Calculated properties

HSE06 ΔSCF on r2SCAN geometries gives Ga on Hf's site next to Ga on Hf's site in HfZrO4 [Pc] (polar orthorhombic phase, Hf and Zr in alternate (001) planes, charge -2, atom: Ga with 6 O at 1.94 to 2.28 Å, part of the defect) (remark: such values missed their lab check, which had only other elements) a core-level Ga 2p binding-energy shift (relative to Ga on Hf's site at charge -1) of -0.20 eV.

PBEsol ΔSCF on HSE06 geometries gives a Ga atom (bonded to 5 O at 1.85 to 2.20 Å; 3.3 Å from the defect's centre; 4.1 Å into the amorphous InGaZnO4 from the interface) at interstitial H (charge +1; 6.8 Å into the amorphous InGaZnO4 from the interface) in a stack of amorphous HfO2 on amorphous InGaZnO4 (remark: atoms' shifts narrowly missed their lab check; one small model of the interface) a core-level Ga 2p binding-energy shift (relative to the mean line inside the amorphous InGaZnO4 without the defect) of 0.51 eV, an initial-state part of the Ga 2p shift (relative to the mean line inside the amorphous InGaZnO4 without the defect) of 0.48 eV and a final-state (screening) part of the Ga 2p shift (relative to the mean line inside the amorphous InGaZnO4 without the defect) of 0.03 eV.